Crystal & System & Functional & Remark & Result \\
\hline
ligand-exchange pathway from MoOCl$_3$ + Si$_2$H$_6$ to MoH(O)Cl$_2$ + SiH$_3$SiH$_2$Cl in the gas phase & - & PW6B95-D3(BJ)//ωB97X-D3(BJ) & not checked against measurements & activation enthalpy at 298 K (from separated reactants, doublet path) 49.6 kJ/mol \\
gas-phase reaction Al(CH3CH(CH2)CH3)2(acac) → AlH(CH3CH(CH2)CH3)(acac) + CH3C(CH2)CH3 & acac: acetylacetonate & optB88-vdW//PBE0-D3(BJ) & the same calculation in ωB97M-V missed its lab check on main-group barriers & activation enthalpy at 298 K (one step) 178.2 kJ/mol \\